Calculated properties

Compound & Case & Method & Remark & Mean length of the O-Al bonds to the surface [Å] & Mean Bader charge of a molecule's largest adsorbed fragment [e] & Change in the cell's dipole moment from the uninhibited surface (positive if its positive end points outward) [e Å] \\
\hline
a-Al₂O₃ (7.2 OH/nm²) & full inhibitor layer of benzoic acid (bound by PhCOOH + OH* → C7H5O2* + H2O), 1.11 nm² cell, 4.5 molecules per nm² & r²SCAN+rVV10 & one patch of a glass that a learned potential made; the slab has a lower form & 1.95 & -0.88 & 0.91 \\